{"formula": "isolated neutral N–N atom pair", "case": "lowest electronic state found, relative to the separate atoms", "xc": "scalar-relativistic r2SCAN", "remark": "not checked against measurements", "interaction energy at a separation of 0.6 Å [eV]": 63.51, "interaction energy at a separation of 0.7 Å [eV]": 24.23, "interaction energy at a separation of 0.8 Å [eV]": 4.408, "interaction energy at a separation of 0.9 Å [eV]": -4.961, "interaction energy at a separation of 1 Å [eV]": -8.730}
{"formula": "isolated neutral Ge–Ge atom pair", "case": "lowest electronic state found, relative to the separate atoms", "xc": "scalar-relativistic Hartree-Fock", "remark": "not checked against measurements", "interaction energy at a separation of 1.2 Å [eV]": 42.29, "interaction energy at a separation of 1.3 Å [eV]": 27.54, "interaction energy at a separation of 1.4 Å [eV]": 17.96, "interaction energy at a separation of 1.5 Å [eV]": 11.59, "interaction energy at a separation of 1.6 Å [eV]": 7.348, "interaction energy at a separation of 1.8 Å [eV]": 2.180}
{"formula": "two-atom system of uncharged In and Os in free space", "case": "lowest electronic state found, relative to the separate atoms", "xc": "scalar-relativistic ωB97M-V", "remark": "not checked against measurements", "interaction energy at a separation of 0.9 Å [eV]": 452.1, "interaction energy at a separation of 1 Å [eV]": 284.2}
{"formula": "two-atom system of uncharged S and Sr in free space", "case": "lowest electronic state found, relative to the separate atoms", "xc": "scalar-relativistic CCSD(T)", "remark": "not checked against measurements", "interaction energy at a separation of 0.5 Å [eV]": 1196.3, "interaction energy at a separation of 0.6 Å [eV]": 678.5, "interaction energy at a separation of 0.7 Å [eV]": 422.9, "interaction energy at a separation of 0.8 Å [eV]": 279.0, "interaction energy at a separation of 0.9 Å [eV]": 187.3, "interaction energy at a separation of 1 Å [eV]": 125.3}